Simulation summary

Compound, Symmetry, Case, Theory, Remark, Electron effective mass m* [m_e], experimental value
C7H6IN3O4S2, P1, -, rVV10, doubtful, 4.37, -
γ-MgH2, Pbcn, -0.8% uniaxial strain along [010], r²SCAN+D4, -, 0.53, -
LuInSe2, R-3m, -, PBEsol, -, 0.56, -
ScGa2AlN4, I-4, -, r²SCAN-L, -, 0.42, -
LiCaLuF6, P3, -0.8% uniaxial strain along [1-100], PBEsol, doubtful: the differences between the cells may be largely numerical noise or rounding, 0.55, -
C4F6, R-3m, -, LDA, doubtful, 4.01, -
CI3F3Ge, C2/m, -, HSE06+D3, -, 1.18, -
MgZn4SSe4, R3m, "+1.5% biaxial strain in (10-10), no Poisson relaxation", PBEsol, -, 0.11, -
3C-SiC, F-43m, "+2% biaxial strain in the (111) plane, other dimensions held", AM05, -, 0.29, "unstrained SiC (zincblende, F-43m): electron mass 0.31 m_e"
Mg2GaAl3O8, R3m, -1.2% (10-10) biaxial strain, r2SCAN, -, 0.38, -
C18H16S2, P2_1/c, under 3 GPa, rVV10, doubtful: the cell isn't fully relaxed, 2.14, -
C4H4N8O2, P2_1/c, -2.4% [001] uniaxial strain, rVV10, -, 4.17, -